Computed values

Crystal; Theory; Ca-Br internuclear separation (center-ligand) [Å]; IAO partial charge of the central Ca atom [e]; net atomic charge of the central calcium atom by Bader partitioning [e]
gaseous CaBr2; PBE0-D3(BJ); 2.600; 1.79; 1.61